First-principles data

Formula & Symmetry & Case & Theory & Remark & Result \\
\hline
Hf3SnO8 & P2, no. 3 & - & DFT-r2SCAN & signs depend on the cell's orientation & piezoelectric stress coefficient (e34) -0.25 C/m²; piezoelectric stress coefficient (e36) 0.11 C/m² \\
D03 Fe3Ga & Fm-3m & - & DFT-PBEsol & - & electron phonon coupling lambda (carriers by spin, minority) 0.38; transport electron phonon coupling (carriers by spin, minority) 0.38 \\
Sr6TeSe2S3 & C2/m & at 300 K & r2SCAN+rVV10 & - & median free path (heat carriers) 44 nm; median speed (heat carriers) 2.3 km/s; median lifetime (heat carriers) 18 ps \\
ordered W0.25Mo0.75SeS & P3m1, no. 156 & - & HSE06 with spin–orbit coupling & - & undoped conductivity over relaxation time (600 K) 0.00085 ×10¹⁸ per Ω m s; undoped conductivity over relaxation time (900 K) 0.026 ×10¹⁸ per Ω m s \\